Relaxed structures from a DFT study of Al(N(CH3)2) adsorbed on Al/Rh-terminated RhAl(110) precovered with 15.8 Al per nm²

They can include metastable forms and reference structures, such as a clean host or a free molecule. Learned potentials proposed many of the starting structures, and made any amorphous part.

A slab (Al49C2H6NRh32), relaxed in rev-vdW-DF2 with the first 32 atoms held:
90
Lattice="10.3569 0 0 -3.4523 9.7646 0 0 0 27.5" pbc="T T F"
Rh 0.863 1.221 6
Al 3.452 1.221 6
Rh 6.042 1.221 6
Al 8.631 1.221 6
Al 0 3.662 6
Rh 2.589 3.662 6
Al 5.178 3.662 6
Rh 7.768 3.662 6
Rh -0.863 6.103 6
Al 1.726 6.103 6
Rh 4.315 6.103 6
Al 6.905 6.103 6
Al -1.726 8.544 6
Rh 0.863 8.544 6
Al 3.452 8.544 6
Rh 6.042 8.544 6
Al 0 0 8.114
Rh 2.589 0 8.114
Al 5.178 0 8.114
Rh 7.768 0 8.114
Rh -0.863 2.441 8.114
Al 1.726 2.441 8.114
Rh 4.315 2.441 8.114
Al 6.905 2.441 8.114
Al -1.726 4.882 8.114
Rh 0.863 4.882 8.114
Al 3.452 4.882 8.114
Rh 6.042 4.882 8.114
Rh -2.589 7.324 8.114
Al 0 7.324 8.114
Rh 2.589 7.324 8.114
Al 5.179 7.324 8.114
Rh 0.847 1.223 10.228
Rh 6.036 1.209 10.225
Al -0.005 3.655 10.236
Rh 2.592 3.663 10.203
Al 5.171 3.655 10.224
Rh 7.775 3.651 10.201
Rh -0.847 6.102 10.189
Rh 4.308 6.111 10.219
Al 6.917 6.099 10.207
Rh 0.868 8.548 10.238
Al -1.713 8.559 10.231
Rh 6.032 8.551 10.215
Al 3.443 1.219 10.253
Al 8.625 1.211 10.264
Al 1.746 6.111 10.252
Al 3.455 8.537 10.274
Al 1.724 2.442 12.302
Al 6.901 2.42 12.282
Al -1.679 4.903 12.337
Rh 0.877 4.868 12.337
Rh 6.066 4.888 12.316
Rh -2.564 7.321 12.307
Al 0.039 7.278 12.309
Al 5.21 7.307 12.315
Al 6.909 9.725 12.333
Al 1.74 9.754 12.315
Rh 4.273 2.485 12.397
Rh 9.448 2.464 12.442
Al 3.479 4.899 12.365
Rh 2.556 0.024 12.457
Rh 2.594 7.323 12.507
Rh 4.308 9.756 12.471
Al 5.482 3.496 14.43
Al 6.967 6.076 14.356
Al 3.941 0.982 14.519
Al 0.304 3.516 14.499
Al -1.355 8.118 14.488
Al 9.088 0.958 14.558
Al 1.844 5.779 14.573
Al 4.108 8.073 14.707
Al 6.542 0.821 14.832
Al 1.388 0.935 14.837
Al 8.062 3.375 14.793
Al 1.437 8.312 14.887
Al 2.946 3.345 15.021
Al -0.886 5.655 15.629
Al 4.598 5.614 15.844
Al 6.686 8.619 15.783
Al 6.876 6.391 17.024
N -1.601 5.801 17.498
H 8.188 3.754 17.695
H -0.842 7.776 17.735
C -1.595 4.518 18.242
C -0.871 6.825 18.288
H -0.564 4.144 18.37
H 0.167 6.498 18.475
H 8.309 4.646 19.241
H -1.364 6.999 19.26

A slab (Al49C2H6NRh32), relaxed in rev-vdW-DF2 with the first 32 atoms held:
90
Lattice="10.3569 0 0 -3.4523 9.7646 0 0 0 27.5" pbc="T T F"
Rh 0.863 1.221 6
Al 3.452 1.221 6
Rh 6.042 1.221 6
Al 8.631 1.221 6
Al 0 3.662 6
Rh 2.589 3.662 6
Al 5.178 3.662 6
Rh 7.768 3.662 6
Rh -0.863 6.103 6
Al 1.726 6.103 6
Rh 4.315 6.103 6
Al 6.905 6.103 6
Al -1.726 8.544 6
Rh 0.863 8.544 6
Al 3.452 8.544 6
Rh 6.042 8.544 6
Al 0 0 8.114
Rh 2.589 0 8.114
Al 5.178 0 8.114
Rh 7.768 0 8.114
Rh -0.863 2.441 8.114
Al 1.726 2.441 8.114
Rh 4.315 2.441 8.114
Al 6.905 2.441 8.114
Al -1.726 4.882 8.114
Rh 0.863 4.882 8.114
Al 3.452 4.882 8.114
Rh 6.042 4.882 8.114
Rh -2.589 7.324 8.114
Al 0 7.324 8.114
Rh 2.589 7.324 8.114
Al 5.179 7.324 8.114
Rh 0.88 1.209 10.227
Rh 6.043 1.224 10.21
Al 8.644 1.223 10.239
Al 5.173 3.644 10.208
Rh 7.789 3.645 10.203
Rh 2.585 3.665 10.223
Rh -0.867 6.108 10.239
Al 1.709 6.108 10.25
Rh 4.301 6.111 10.175
Al 6.918 6.12 10.224
Al 3.442 8.547 10.214
Rh 6.054 8.537 10.219
Rh 0.832 8.561 10.222
Al 3.449 1.215 10.266
Al 0.007 3.663 10.267
Al -1.731 8.546 10.293
Rh 6.048 4.862 12.246
Al 5.186 0.027 12.324
Al 1.724 2.466 12.297
Al 8.639 4.827 12.297
Al 3.448 4.955 12.28
Al -0.035 7.349 12.323
Al 5.121 7.262 12.314
Rh 2.566 7.372 12.337
Al -3.432 9.748 12.333
Rh 4.325 9.746 12.322
Rh -0.839 2.398 12.414
Rh 4.36 2.437 12.389
Al 6.95 2.452 12.391
Rh 2.602 0.029 12.541
Rh 0.873 4.911 12.467
Rh 7.706 7.303 12.496
Al 4.939 3.961 14.326
Al 8.65 0.913 14.484
Al 7.105 5.53 14.467
Al 3.404 8.665 14.466
Al 3.108 1.939 14.633
Al 2.235 4.415 14.735
Al 1.488 6.858 14.659
Al 6.211 8.084 14.718
Al 0.327 2.533 14.821
Al -0.468 4.992 14.782
Al -1.385 7.425 14.872
Al 0.523 9.305 14.875
Al 1.24 0.096 14.98
Al 5.875 1.497 14.966
Al 4.181 6.304 15.536
Al 8.095 3.166 15.748
Al 6.005 4.358 16.698
N 4.715 5.745 17.391
H 3.167 4.295 17.594
H 6.17 7.274 17.638
C 3.612 5.125 18.165
C 5.335 6.824 18.194
H 2.82 5.864 18.375
H 4.596 7.613 18.419
H 3.986 4.728 19.125
H 5.723 6.427 19.148

A slab (Al49C2H6NRh32), relaxed in rev-vdW-DF2 with the first 32 atoms held:
90
Lattice="10.3569 0 0 -3.4523 9.7646 0 0 0 27.5" pbc="T T F"
Rh 0.863 1.221 6
Al 3.452 1.221 6
Rh 6.042 1.221 6
Al 8.631 1.221 6
Al 0 3.662 6
Rh 2.589 3.662 6
Al 5.178 3.662 6
Rh 7.768 3.662 6
Rh -0.863 6.103 6
Al 1.726 6.103 6
Rh 4.315 6.103 6
Al 6.905 6.103 6
Al -1.726 8.544 6
Rh 0.863 8.544 6
Al 3.452 8.544 6
Rh 6.042 8.544 6
Al 0 0 8.114
Rh 2.589 0 8.114
Al 5.178 0 8.114
Rh 7.768 0 8.114
Rh -0.863 2.441 8.114
Al 1.726 2.441 8.114
Rh 4.315 2.441 8.114
Al 6.905 2.441 8.114
Al -1.726 4.882 8.114
Rh 0.863 4.882 8.114
Al 3.452 4.882 8.114
Rh 6.042 4.882 8.114
Rh -2.589 7.324 8.114
Al 0 7.324 8.114
Rh 2.589 7.324 8.114
Al 5.179 7.324 8.114
Rh 0.865 1.216 10.212
Al 3.46 1.227 10.239
Rh 6.043 1.219 10.22
Al 8.636 1.212 10.243
Al -0.005 3.655 10.242
Rh 2.583 3.666 10.208
Al 5.174 3.652 10.238
Rh 7.761 3.659 10.217
Rh -0.876 6.112 10.231
Al 1.731 6.11 10.242
Rh 4.319 6.103 10.212
Al 3.462 8.542 10.243
Rh 6.06 8.531 10.226
Rh 0.863 8.551 10.218
Al 6.913 6.094 10.255
Al -1.715 8.539 10.255
Al 1.735 2.448 12.282
Al 6.935 2.408 12.302
Al 8.64 4.827 12.301
Al 3.448 4.871 12.283
Al 0.055 7.333 12.303
Al 5.217 7.288 12.285
Al -3.407 9.741 12.284
Al 1.767 9.746 12.303
Rh 2.587 0.04 12.406
Rh 9.482 2.413 12.408
Rh 4.298 2.453 12.417
Rh 0.823 4.91 12.392
Rh 6.002 4.87 12.403
Rh 2.612 7.344 12.409
Rh 4.331 9.754 12.413
Rh -2.564 7.307 12.532
Al 0.461 3.394 14.488
Al 7.264 5.528 14.526
Al 2.128 5.757 14.488
Al -1.058 8.391 14.537
Al 9.229 0.816 14.561
Al 4.028 0.874 14.561
Al 5.696 3.235 14.559
Al 4.038 8.115 14.562
Al 6.648 8.12 14.736
Al 6.663 0.781 14.806
Al 3.118 3.286 14.793
Al -0.436 5.795 14.788
Al 1.485 1.035 14.86
Al 4.692 5.576 14.868
Al 8.305 3.142 14.95
Al 1.538 8.212 14.952
Al -2.14 6.993 16.482
N -2.035 6.878 18.268
H 7.088 5.17 18.377
H -0.771 8.557 18.465
C 7.694 5.816 19.032
C -1.225 7.766 19.082
H 8.445 5.177 19.538
H -0.405 7.221 19.59
H 7.025 6.223 19.816
H -1.831 8.258 19.869

A slab (Al49C2H6NRh32), relaxed in rev-vdW-DF2 with the first 32 atoms held:
90
Lattice="10.3569 0 0 -3.4523 9.7646 0 0 0 27.5" pbc="T T F"
Rh 0.863 1.221 6
Al 3.452 1.221 6
Rh 6.042 1.221 6
Al 8.631 1.221 6
Al 0 3.662 6
Rh 2.589 3.662 6
Al 5.178 3.662 6
Rh 7.768 3.662 6
Rh -0.863 6.103 6
Al 1.726 6.103 6
Rh 4.315 6.103 6
Al 6.905 6.103 6
Al -1.726 8.544 6
Rh 0.863 8.544 6
Al 3.452 8.544 6
Rh 6.042 8.544 6
Al 0 0 8.114
Rh 2.589 0 8.114
Al 5.178 0 8.114
Rh 7.768 0 8.114
Rh -0.863 2.441 8.114
Al 1.726 2.441 8.114
Rh 4.315 2.441 8.114
Al 6.905 2.441 8.114
Al -1.726 4.882 8.114
Rh 0.863 4.882 8.114
Al 3.452 4.882 8.114
Rh 6.042 4.882 8.114
Rh -2.589 7.324 8.114
Al 0 7.324 8.114
Rh 2.589 7.324 8.114
Al 5.179 7.324 8.114
Rh 0.841 1.24 10.183
Al 3.469 1.246 10.204
Rh 6.047 1.22 10.24
Rh 2.588 3.658 10.206
Rh 7.753 3.669 10.239
Rh -0.87 6.106 10.236
Al 1.726 6.097 10.215
Rh 4.348 6.087 10.206
Al -1.732 8.521 10.227
Rh 0.872 8.537 10.19
Al 3.462 8.547 10.236
Rh 6.04 8.535 10.223
Al 8.621 1.231 10.27
Al -0.017 3.657 10.255
Al 5.185 3.658 10.275
Al 6.918 6.093 10.286
Al -0.001 0.043 12.218
Rh 2.62 0.028 12.228
Al 1.668 2.402 12.348
Al 6.912 2.406 12.336
Al -1.705 4.896 12.345
Al 3.47 4.889 12.284
Rh 2.605 7.293 12.306
Al 5.231 7.275 12.291
Al 1.729 9.701 12.326
Rh 4.251 2.459 12.432
Rh 0.89 4.868 12.352
Al 0.04 7.36 12.388
Rh 9.465 2.461 12.454
Rh 6.054 4.846 12.53
Rh -2.538 7.339 12.501
Rh 4.31 9.719 12.472
Al -1.96 9.135 14.313
Al 3.681 0.915 14.442
Al 1.781 6.127 14.438
Al 3.796 7.952 14.515
Al 0.019 4.103 14.585
Al 9.237 0.156 14.679
Al 5.536 3.044 14.655
Al 2.813 3.525 14.687
Al 6.506 0.642 14.752
Al 4.669 5.463 14.819
Al 7.422 4.978 14.902
Al 6.503 7.378 14.921
Al 8.366 2.54 14.967
Al -0.93 6.774 15.109
Al 0.931 1.745 15.621
Al 1.426 8.449 15.743
Al -0.797 9.359 16.646
N 1.49 1.04 17.427
H 6.703 9.53 17.629
H 3.098 2.412 17.663
C 0.361 0.5 18.224
C 2.242 2.028 18.238
H -0.33 1.31 18.517
H 1.593 2.878 18.513
H 0.731 0.007 19.139
H 2.622 1.565 19.165

A slab (Al49C2H6NRh32), relaxed in rev-vdW-DF2 with the first 32 atoms held:
90
Lattice="10.3569 0 0 -3.4523 9.7646 0 0 0 27.5" pbc="T T F"
Rh 0.863 1.221 6
Al 3.452 1.221 6
Rh 6.042 1.221 6
Al 8.631 1.221 6
Al 0 3.662 6
Rh 2.589 3.662 6
Al 5.178 3.662 6
Rh 7.768 3.662 6
Rh -0.863 6.103 6
Al 1.726 6.103 6
Rh 4.315 6.103 6
Al 6.905 6.103 6
Al -1.726 8.544 6
Rh 0.863 8.544 6
Al 3.452 8.544 6
Rh 6.042 8.544 6
Al 0 0 8.114
Rh 2.589 0 8.114
Al 5.178 0 8.114
Rh 7.768 0 8.114
Rh -0.863 2.441 8.114
Al 1.726 2.441 8.114
Rh 4.315 2.441 8.114
Al 6.905 2.441 8.114
Al -1.726 4.882 8.114
Rh 0.863 4.882 8.114
Al 3.452 4.882 8.114
Rh 6.042 4.882 8.114
Rh -2.589 7.324 8.114
Al 0 7.324 8.114
Rh 2.589 7.324 8.114
Al 5.179 7.324 8.114
Rh 0.864 1.217 10.212
Al 3.46 1.227 10.238
Rh 6.043 1.22 10.22
Al 8.636 1.212 10.243
Al -0.005 3.655 10.242
Rh 2.583 3.666 10.208
Al 5.175 3.652 10.239
Rh 7.761 3.659 10.218
Rh -0.876 6.112 10.232
Al 1.73 6.11 10.242
Rh 4.32 6.103 10.212
Al 3.462 8.543 10.243
Rh 6.06 8.531 10.226
Rh 0.863 8.551 10.218
Al 6.913 6.094 10.255
Al -1.716 8.539 10.255
Al 1.735 2.448 12.283
Al 6.935 2.409 12.303
Al 8.641 4.827 12.304
Al 3.449 4.872 12.282
Al 0.055 7.332 12.303
Al 5.216 7.288 12.284
Al -3.406 9.74 12.285
Al 1.767 9.747 12.302
Rh 2.587 0.041 12.404
Rh 9.482 2.413 12.409
Rh 4.298 2.454 12.417
Rh 0.824 4.91 12.392
Rh 6.003 4.871 12.406
Rh 2.61 7.344 12.408
Rh 4.33 9.754 12.413
Rh -2.565 7.306 12.532
Al 0.459 3.398 14.486
Al 7.27 5.525 14.534
Al 2.131 5.758 14.486
Al -1.066 8.395 14.53
Al 9.23 0.813 14.562
Al 4.026 0.875 14.56
Al 5.696 3.235 14.561
Al 4.032 8.114 14.56
Al 6.641 8.115 14.732
Al 6.662 0.781 14.806
Al 3.118 3.289 14.793
Al -0.43 5.802 14.799
Al 1.484 1.041 14.868
Al 4.697 5.578 14.863
Al 8.305 3.137 14.952
Al 1.531 8.211 14.951
Al -2.138 7.008 16.483
N -2.037 6.947 18.273
H 7.167 5.186 18.432
H -0.861 8.692 18.42
C 7.736 5.883 19.069
C -1.281 7.902 19.062
H -1.846 5.298 19.602
H -0.441 7.418 19.596
H 7.042 6.285 19.833
H -1.92 8.391 19.824

A slab (Al48Rh32), relaxed in rev-vdW-DF2 with the first 32 atoms held:
80
Lattice="10.3569 0 0 -3.4523 9.7646 0 0 0 27.5" pbc="T T F"
Rh 0.863 1.221 6
Al 3.452 1.221 6
Rh 6.042 1.221 6
Al 8.631 1.221 6
Al 0 3.662 6
Rh 2.589 3.662 6
Al 5.178 3.662 6
Rh 7.768 3.662 6
Rh -0.863 6.103 6
Al 1.726 6.103 6
Rh 4.315 6.103 6
Al 6.905 6.103 6
Al -1.726 8.544 6
Rh 0.863 8.544 6
Al 3.452 8.544 6
Rh 6.042 8.544 6
Al 0 0 8.114
Rh 2.589 0 8.114
Al 5.178 0 8.114
Rh 7.768 0 8.114
Rh -0.863 2.441 8.114
Al 1.726 2.441 8.114
Rh 4.315 2.441 8.114
Al 6.905 2.441 8.114
Al -1.726 4.882 8.114
Rh 0.863 4.882 8.114
Al 3.452 4.882 8.114
Rh 6.042 4.882 8.114
Rh -2.589 7.324 8.114
Al 0 7.324 8.114
Rh 2.589 7.324 8.114
Al 5.179 7.324 8.114
Rh 0.852 1.224 10.195
Al 3.464 1.233 10.228
Rh 6.05 1.22 10.227
Al -0.011 3.65 10.227
Rh 2.601 3.658 10.196
Rh 7.759 3.662 10.226
Rh -0.875 6.106 10.195
Al 1.738 6.115 10.228
Rh 4.324 6.103 10.227
Al -1.737 8.532 10.227
Rh 0.875 8.54 10.196
Rh 6.033 8.545 10.226
Al 8.626 1.219 10.273
Al 5.183 3.663 10.274
Al 6.9 6.101 10.273
Al 3.457 8.546 10.274
Al -0.001 0.022 12.31
Rh 2.589 0 12.28
Al 1.726 2.441 12.304
Al 6.904 2.442 12.336
Al -1.727 4.905 12.31
Rh 0.863 4.882 12.28
Al 3.454 4.859 12.31
Al 0 7.323 12.305
Al 5.178 7.325 12.336
Al 1.728 9.741 12.31
Rh 4.299 2.43 12.423
Rh -0.847 2.451 12.418
Rh -2.573 7.333 12.418
Rh 2.573 7.312 12.423
Rh 7.768 0.001 12.458
Rh 6.042 4.883 12.458
Al 3.575 0.878 14.482
Al -0.119 3.986 14.477
Al 1.849 5.761 14.482
Al -1.845 8.869 14.478
Al 6.443 0.286 14.832
Al 0.685 1.548 14.819
Al 8.339 2.157 14.802
Al 5.473 2.705 14.813
Al 2.773 3.316 14.819
Al 7.369 4.576 14.829
Al 4.717 5.169 14.832
Al -1.041 6.43 14.819
Al 6.613 7.039 14.801
Al 3.747 7.587 14.813
Al 1.046 8.198 14.819
Al 5.643 9.458 14.829
